Calculated properties

When the ($\mathrm{Zn_{Ga}}$–$\mathrm{F_{i}}$) defect complex in wurtzite GaN (space group P6$_{3}$mc) (lowest-energy configuration for each charge state) is calculated with HSE06 (remark: a charge isn't stable at this strain; not checked against measurements), the change in defect formation energy at +2% biaxial strain in the (001) plane for charge state -1, with the Fermi level at the VBM is -424 meV.